tetragonal intermetallic TiVAl2 (P4/mmm, no. 123), neutral vanadium vacancy (Vac(V)), supercell of 36 atoms
functional: DFT (r2SCAN)
average DOS within approximately ±0.4 eV of the Fermi level: 0.698 states/eV per atom

tetragonal intermetallic Ti2Ta2Co (I4/mmm, no. 139), neutral Ta-on-Co antisite defect (Ta(Co)), relative to the pure elements, supercell of 25 atoms
functional: PET-OMat-S (machine-learned potential)
remark: doubtful: it relaxed to a cell whose proportions differ from the given one's by over 8%
formation energy E_f: 1.73 eV

trigonal barium titanium molybdenum oxide Ba3Ti2MoO9 (P-3m1, no. 164)
functional: hybrid DFT (HSE06)
remark: doubtful: the run may have ended in a false, metastable or unconverged electronic or spin state
average DOS within approximately ±0.4 eV of the Fermi level: 0.251 states/eV per atom

tetragonal yttrium scandium nitride YScN2 (I4_1/amd, no. 141)
functional: PET-OMAD-S+D3(BJ) (machine-learned potential)
stiffness matrix element C44: 131.3 GPa
Hill-averaged Poisson ratio: 0.193
longitudinal wave velocity of the polycrystalline aggregate: 8.319 km s⁻¹
speed of sound (shear waves, polycrystal): 5.132 km s⁻¹
θ_D from the mean sound velocity: 727.2 K

orthorhombic CGe7 (Imm2, no. 44), neutral C-on-Ge antisite defect (C(Ge)) (site 2 of 7), 32-atom host supercell, C-rich regime
functional: hybrid DFT (HSE06)
remark: doubtful: it includes the strain energy of another functional's geometry
formation energy E_f: 2.78 eV

Hf3TiIn (Cmcm), Ta substituting for Hf (site 2 of 3), 3.33% Ta
functional: HSEsol
average DOS within approximately ±0.4 eV of the Fermi level: 0.668 states/eV per atom

monoclinic AlGaSSe2(010) surface (Cc, no. 9), 5.7 Å thick film
functional: PBEsol+D3(BJ)
ionization potential (IP): 5.74 eV

tetragonal intermetallic YCuBi2(100) surface (P4/nmm, no. 129), 9.0 Å thick film
functional: DFT (r2SCAN)
average nearest-neighbor distance ⟨d_NN⟩: 2.827 Å
vertical distance between the film's topmost and bottommost nuclei: 7.582 Å
minimum interatomic distance: 2.643 Å